the Zr-Co-Ga compound Zr₄CoGa in No. 124 was studied in r2SCAN, where its V/N equals 19.5 A^3/atom.
Al₄SnC₂Se in No. 187 was studied in optB86b-vdW, where its DOS within ~0.2 eV of EF equals 0.153 states/eV per atom.